DFT results

cubic O3Y2, Al–vacancy defect pair (Al_Y–V_O), charge +1, spin 1/2, on the Y site with 6 O at a mean 2.28 Å, about C1 symmetry, nucleus: Y with 5 O at 2.21 to 2.37 Å, with the most spin by hybrid DFT (HSE06) (remark: hardly checked against measurements for such a metal; the orbital term is left out, and may be large; the isotropic part lacks core polarization) → ⁸⁹Y hyperfine A-tensor eigenvalue of smallest magnitude -77.9 MHz, ⁸⁹Y principal hyperfine coupling constant (intermediate in magnitude) -79.5 MHz, yttrium-89 principal hyperfine coupling of greatest magnitude -96.6 MHz